Crystal, System, Theory, Remark, Result
HI* → H* + I* on CO-precovered Ir(111) (7.8 CO/nm²), 1.03 nm² cell, optB88-vdW//rev-vdW-DF2, "the same calculation in rev-vdW-DF2 missed its lab check on clean surfaces' barriers; the layer rearranges into a higher form than its reference, and a lower one may exist; the saddle is mainly another motion than the bond's breaking", reverse reaction barrier with respect to separately adsorbed products 1.66 eV
the reaction HCOOH* → HCO* + OH* on Ru(0001) precovered with 1.9 chd per nm², "1.59 nm² cell, chd: 1,3-cyclohexadiene", r²SCAN+rVV10//rev-vdW-DF2, the same calculation in rev-vdW-DF2 missed its lab check on clean surfaces' barriers; an adsorbed state may be short-lived, reverse reaction barrier with respect to separately adsorbed products 0.96 eV
SiH2Cl2(ad) → SiHCl2(ad) + H(ad) on Ni/Si-terminated NiSi(111) precovered with PF3 at 2.6 × 10¹⁴ cm⁻², 1.16 nm² cell, RPBE//rev-vdW-DF2, "the barrier may be too high, as the path starts above the reactants' lowest state; the layer rearranges into a higher form than its reference, and a lower one may exist", reverse reaction barrier with respect to separately adsorbed products 2.10 eV; apparent activation energy relative to the gas-phase reactant 1.61 eV
SiH2I–I bond-breaking step SiH2I2* → SiH2I* + I* on Si-terminated Mo3Si(110) with 3.7 N(CH3)2 nm⁻² preadsorbed, 1.35 nm² cell, RPBE//rev-vdW-DF2, "the layer rearranges into a higher form than its reference, and a lower one may exist; the search may have missed a lower arrangement of the layer", "reverse reaction barrier with respect to separately adsorbed products 0.94 eV; transition-state energy relative to that on the clean surface, both referenced to the gas phase 1.28 eV"